DFT results

Crystal, Symmetry, Functional, CIELAB lightness L*, Color coordinate a*, Color parameter b*, C*
Ca2Zn3Ga4Si, P-4m2, r2SCAN, 81, -2, -2, 2
Th3Ni3Sn4, I-43d, r2SCAN, 77, -5, 2, 5
orthorhombic Sc2Pd2Al, Immm, r2SCAN, 73, 5, 7, 8
orthorhombic Cu3Ag2In8, Cmmm, r2SCAN, 93, -1, 0.00, 1